Computed values

At the rev-vdW-DF2 level, C(ads) on the Ru (10$\bar{1}$1) facet (1.5 C atoms/nm², most stable site) shows a vertical offset of C above the highest atoms of the clean substrate of 0.43 Å, a d$_{min}$(C–Ru) of 2.01 Å and a Bader net atomic charge Q(C) of -0.73 e.
At the rev-vdW-DF2 level, subsurface interstitial C under the Al/Ru-terminated RuAl(110) surface (1.3 C atoms/nm², most stable site 2.15 to 4.3 Å deep) shows a vertical offset of C above the highest atoms of the clean substrate of -3.12 Å, a d$_{min}$(C–Al) of 1.94 Å, a d$_{min}$(C–Ru) of 2.03 Å and a Bader net atomic charge Q(C) of -1.45 e.
At the rev-vdW-DF2 level, the transition state for C diffusion into W(100) (1.2 C atoms/nm², between its most stable site on the surface and that up to 2.15 Å deep) shows a vertical offset of C above the highest atoms of the clean substrate of -0.31 Å, a d$_{min}$(C–W) of 1.97 Å and a Bader net atomic charge Q(C) of -1.25 e.